First-principles data

r²SCAN on r²SCAN+rVV10 geometries predicts that a C atom (bonded to 2 H, O and C) of intact adsorbed SiMe3(OEt) on dried non-crystalline SiO2 with strained, surface-exposed Si and free OH at an areal density of 1.4 nm⁻² (surface concentration Γ = 0.69 nm⁻²) (remark: one small patch, and a learned potential made the glass; the surface is metastable, as it has a lower form) has a Bader charge of C (ground state) of 0.36 e, a Bader charge of C (with the core hole, counting its charge) of -0.63 e and an adsorbate's gain of Bader electrons with the core hole (which overstates the charge transfer) of 0.10.